{"formula": "MnCo4Al2In", "sg": "Pmmm, no. 47", "xc": "PBEsol", "lowest zone-centre optic mode frequency (negative when imaginary) [1/cm]": 87.91}
{"formula": "Ni3Co", "sg": "Pm-3m, no. 221", "case": "in the Ni3Sn lattice", "xc": "r2SCAN", "remark": "doubtful", "lowest zone-centre optic mode frequency (negative when imaginary) [1/cm]": 148.8}
{"formula": "BaCa3Zn2", "sg": "P4mm, no. 99", "case": "in the BaSr3Zn2 lattice", "xc": "PET-OMat-S (machine-learned potential)", "lowest zone-centre optic mode frequency (negative when imaginary) [1/cm]": 31.60}
{"formula": "Sb2S2Se", "sg": "R-3m, no. 166", "case": "biaxially strained by -2.25% in the (0001) plane, cell otherwise fixed", "xc": "LDA", "remark": "doubtful: it relaxed to a cell whose proportions differ from the given one's by over 8%", "lowest zone-centre optic mode frequency (negative when imaginary) [1/cm]": 70.12}